Computed values

N on O's site in amorphous InGaZnO4 of low density (5.24 g/cm³), at an O site originally bonded to Ga at 1.81 Å, Ga at 1.86 Å, Zn at 2.00 Å by HISS (remark: a learned potential made the glass; not checked against measurements, and a related check on crystals missed; one site in one model; includes a lasting rearrangement of the glass) -> (+/-) CTL below the CBM 1.27 eV, (+/-) CTL above the VBM 2.21 eV